DFT results

Formula & Symmetry & Theory & Volume [Å³ per atom] \\
\hline
In2AlGaPAs3 & Cm, no. 8 & DFT-LDA & 24.1 \\
YSc2InN & P4/mmm, no. 123 & rev-vdW-DF2 & 19.0 \\